DFT results

Formula & Symmetry & Theory & Calculated band gap [eV] \\
\hline
Au$_2$Al$_2$Se$_3$S & P1 & rMS-RPBEl & 0.93 \\